Computed values

[r2SCAN] Sc11Ga20TcO48 (space group P1, no. 1): density = 5.35 g cm⁻³, cohesive energy Ec = 5.65 eV atom⁻¹